Computed values

Compound  Functional  Remark  log10(kf/s⁻¹) at 200 °C  log10(kf/s⁻¹) at 300 °C  log10(kf/s⁻¹) at 400 °C
reaction Si2Cl6* → 2 SiCl3* on Si-terminated hexagonal MoSi2(10-11)  harmonic transition-state theory on RPBE//rev-vdW-DF2  a lower path, on which other bonds change too, may exist; only an estimate, as no saddle converged; the reactant is unbound in this method, so this means little  -5.6  -2.3  0.0